K2SrGeCl6 in R3 by GW (G0W0 from HSE06) -> computed direct band gap 6.411 eV
CdBe4SSe4 in I-4m2 by EV93 -> computed direct band gap 2.818 eV